Calculated properties

NiFeO3 (R32) by r²SCAN (remark: doubtful: it includes the strain energy of another functional's geometry) → ΔHf -1.34 eV atom⁻¹
tungsten molybdenum oxide (W₃MoO₁₂) (P4mm, tetragonal) by LDA (remark: doubtful: it includes the strain energy of another functional's geometry) → ΔHf -2.46 eV atom⁻¹